Simulation summary

At the r²SCAN with semicore states level, a Zn atom (bonded to 3 O at 1.86 to 2.09 Å) in amorphous oxide of Ga and Zn in the atomic ratio 1:1 (pristine structure from quench run 6) (remark: such values missed their lab check; a learned potential made the glass) shows a ⁶⁷Zn C_Q of 48.8 MHz.
At the LAK on r²SCAN geometries level, a Zn atom (neighbours O at 1.92, 1.95 and 2.08 Å; H at 1.62 Å; nearest metal In at 2.83 Å; 1.62 Å from the defect) at an O vacancy holding one H (charge -1; as H on metal; the missing O was bonded to 3 In and 1 Zn; nearest metals In at 1.8 Å, In at 2.2 Å, Zn at 2.2 Å, In at 2.3 Å and Zn at 3.7 Å) in amorphous phase of In-Ga-Zn-O with 2:1:2 cation stoichiometry (remark: such values missed their lab check; a learned potential made the glass; it may ionize in a larger cell; metals trap two of the electrons, and in HSE06 such forms are almost never as stable as charge +1) shows a ⁶⁷Zn C_Q of 28.0 MHz and an EFG asymmetry parameter η of 0.14.
At the HSE06 on r²SCAN geometries level, a Zn atom (bonded to 5 O; to 4 O without the defect; 2.45 Å from the defect) at interstitial H (charge -1; as a hydroxyl; nearest metals Zn at 2.4 Å, Zn at 2.4 Å, Zn at 2.7 Å, Zn at 2.9 Å and Ga at 3.3 Å) in amorphous oxide of Ga and Zn in the atomic ratio 1:2 (remark: such values missed their lab check; a learned potential made the glass; metals trap two of the electrons, and in HSE06 such forms are almost never as stable as charge +1; includes a lasting rearrangement of the glass; the sign means little, as η is near 1) shows a ⁶⁷Zn C_Q of -17.8 MHz.
According to r²SCAN with semicore states, a Zn atom (bonded to 5 O at 1.94 to 2.22 Å) in amorphous In-Ga-Zn oxide (In:Ga:Zn = 1:3:6) (defect-free, quenched sample 7) (remark: such values missed their lab check; a learned potential made the glass) has a ⁶⁷Zn C_Q of -17.5 MHz.
At the r2SCAN meta-GGA level, a Zn atom (bonded to 4 O; 3.19 Å from the defect) at interstitial H (charge +1; as a hydroxyl; nearest metals Zn at 2.2 Å, Zn at 2.3 Å, Zn at 2.5 Å, Zn at 2.8 Å and Zn at 2.9 Å) in amorphous oxide of In and Zn in the atomic ratio 1:5 (remark: such values missed their lab check; a learned potential made the glass; the sign means little, as η is near 1) shows a ⁶⁷Zn C_Q of 10.6 MHz and an EFG asymmetry parameter η of 0.98.
According to HSE06 on r²SCAN geometries, a Zn atom (bonded to 5 O; 2.50 Å from the defect) at interstitial H (charge -1; as a hydroxyl; nearest metals In at 2.5 Å, In at 2.5 Å, Zn at 2.5 Å, In at 2.6 Å and In at 2.7 Å) in amorphous phase of In-Ga-Zn-O with 5:1:3 cation stoichiometry (remark: such values missed their lab check; a learned potential made the glass; it may ionize in a larger cell; metals trap two of the electrons, and in HSE06 such forms are almost never as stable as charge +1; includes a lasting rearrangement of the glass) has a ⁶⁷Zn C_Q of -26.3 MHz.
According to HSE06 on r²SCAN geometries, a Zn atom (bonded to 4 O; 3.94 Å from the defect) at interstitial H (charge -1; as H on metal; nearest metals Zn at 1.6 Å, Zn at 1.7 Å, In at 3.0 Å, Zn at 3.0 Å and In at 3.1 Å) in amorphous oxide of In and Zn in the atomic ratio 1:3 (remark: such values missed their lab check; a learned potential made the glass; the structure isn't a minimum in HSE06; usually not the lowest form at this charge) has a ⁶⁷Zn C_Q of 17.7 MHz.
According to HSE06 on r²SCAN geometries, a Zn atom (bonded to 6 O; 3.43 Å from the defect) at an O vacancy holding two H (charge +2; as one H on metal and a hydroxyl; the missing O was bonded to 2 Ga and 2 Zn; nearest metals Ga at 1.7 Å, Ga at 2.3 Å, Zn at 2.4 Å, Zn at 2.5 Å and Ga at 3.5 Å) in amorphous Ga-Zn oxide (Ga:Zn = 2:1) (remark: such values missed their lab check; a learned potential made the glass) has a ⁶⁷Zn C_Q of 18.8 MHz.
At the LAK on r²SCAN geometries level, a Zn atom (bonded to 3 O; to 4 O without the defect; 1.60 Å from the defect) at an O vacancy with one H 3.4 Å away (charge -1; as H on metal; the missing O was bonded to 3 In and 1 Zn; the metals nearest to the vacant site are Zn at 1.6 Å, In at 1.9 Å, In at 1.9 Å, In at 2.8 Å and In at 3.4 Å) in amorphous In-Zn oxide (In:Zn = 1:1) (remark: such values missed their lab check; a learned potential made the glass; it may ionize in a larger cell; metals trap two of the electrons, and in HSE06 such forms are almost never as stable as charge +1) shows a ⁶⁷Zn C_Q of 16.7 MHz.
According to LAK on r²SCAN geometries, a Zn atom (bonded to 4 O; 2.88 Å from the defect) at interstitial H (charge -1; as H on metal; nearest metals In at 1.9 Å, In at 2.1 Å, Zn at 2.7 Å, Zn at 2.9 Å and In at 3.1 Å) in amorphous phase of In-Ga-Zn-O with 5:1:6 cation stoichiometry (remark: such values missed their lab check; a learned potential made the glass; usually not the lowest form at this charge; the sign means little, as η is near 1) has a ⁶⁷Zn C_Q of 18.6 MHz.
According to HSE06 on r²SCAN geometries, a Zn atom (bonded to 4 O; 3.33 Å from the defect) at an O vacancy holding one H (charge -1; as H on metal; the missing O was bonded to 2 Ga and 1 Zn; nearest metals Ga at 1.4 Å, Ga at 1.6 Å, Zn at 1.7 Å, Zn at 3.2 Å and Zn at 3.3 Å) in amorphous oxide of Ga and Zn in the atomic ratio 1:5 (remark: such values missed their lab check; a learned potential made the glass; it may ionize in a larger cell; metals trap two of the electrons, and in HSE06 such forms are almost never as stable as charge +1; the sign means little, as η is near 1) has a ⁶⁷Zn C_Q of 14.8 MHz.
At the r²SCAN with semicore states level, a Zn atom (bonded to 4 O at 1.93 to 2.05 Å) in amorphous oxide of In and Zn in the atomic ratio 5:1 (pristine structure from quench run 7) (remark: such values missed their lab check; a learned potential made the glass; the sign means little, as η is near 1) shows a ⁶⁷Zn C_Q of 24.4 MHz.
According to LAK on r²SCAN geometries, a Zn atom (bonded to 4 O; 3.42 Å from the defect) at an O vacancy with one H 2.2 Å away (charge -1; as H on metal; the missing O was bonded to 2 In and 2 Ga; the metals nearest to the vacant site are In at 1.5 Å, Zn at 1.7 Å, In at 2.3 Å, Ga at 2.8 Å and Ga at 3.7 Å) in amorphous phase of In-Ga-Zn-O with 4:2:3 cation stoichiometry (remark: such values missed their lab check; a learned potential made the glass; metals trap two of the electrons, and in HSE06 such forms are almost never as stable as charge +1) has a ⁶⁷Zn C_Q of -25.5 MHz.
According to HSE06 on r²SCAN geometries, a Zn atom (bonded to 4 O; 3.69 Å from the defect) at interstitial H (charge -1; as H on metal; nearest metals In at 1.9 Å, In at 2.5 Å, In at 2.5 Å, Zn at 2.5 Å and Ga at 2.7 Å) in amorphous phase of In-Ga-Zn-O with 2:1:3 cation stoichiometry (remark: such values missed their lab check; a learned potential made the glass; usually not the lowest form at this charge; the sign means little, as η is near 1) has a ⁶⁷Zn C_Q of -23.0 MHz.
At the HSE06 on r²SCAN geometries level, a Zn atom (bonded to 4 O; 3.43 Å from the defect) at an O vacancy (charge 0; the missing O was bonded to 1 In and 2 Zn; nearest metals Zn at 1.6 Å, Zn at 1.6 Å, In at 1.9 Å, Zn at 3.3 Å and Zn at 3.4 Å) in amorphous oxide of In and Zn in the atomic ratio 1:2 (remark: such values missed their lab check; a learned potential made the glass) shows a ⁶⁷Zn C_Q of -17.2 MHz.
According to HSE06 on r²SCAN geometries, a Zn atom (bonded to 3 O; to 4 O without the defect; 1.57 Å from the defect) at an O vacancy with one H 3.1 Å away (charge -1; as H on metal; the missing O was bonded to 1 Ga and 2 Zn; the metals nearest to the vacant site are Zn at 1.6 Å, Ga at 1.6 Å, Zn at 2.2 Å, Zn at 2.6 Å and In at 3.3 Å) in amorphous In-Ga-Zn oxide (In:Ga:Zn = 2:1:1) (remark: such values missed their lab check; a learned potential made the glass; the structure isn't a minimum in HSE06; it may ionize in a larger cell; metals trap two of the electrons, and in HSE06 such forms are almost never as stable as charge +1) has a ⁶⁷Zn C_Q of 30.8 MHz.